First-principles data

- interstitial H near the a-SiO2/a-InGaZnO4 interface, host a-SiO2, depth from interface 2: 4.1 Å, bonded neighbors: 1 O at q = +1, 1 Si at q = -1: HSE (remark: one site in one model; one charge is only metastable; not converged with the cell's size; this method missed its lab check) defect level (+1/-1) above E_V of a-InGaZnO4 3.56 eV, conduction band minimum of amorphous InGaZnO4 minus the (+1/-1) charge transition level -0.94 eV, defect level (+1/-1) above E_V of a-SiO2 4.44 eV, conduction band minimum of amorphous SiO2 minus the (+1/-1) charge transition level 3.03 eV